Within transition-state theory on rev-vdW-DF2//r2SCAN+rVV10, the reaction Ru(tmm)(CO)3 → Ru(tmm)(CO)2* + CO (Ru(tmm)(CO)3 = tricarbonyl(trimethylenemethane)ruthenium) at a full inhibitor layer of aniline (bound by aniline → C6H6N* + H*; 1.4 per nm²) on amorphous SiO$_{2}$ dried to 1.4 free OH per nm², with strained Si atoms exposed (1.45 nm² cell, gas at 10 Pa) (remark: not checked against measurements; an unconfirmed saddle; one patch of a glass that a learned potential made; the slab has a lower form; with estimated vibrations) is found to have a common logarithm of the forward reaction rate coefficient (per second, from the adsorbed state) at 250 °C of -4.4.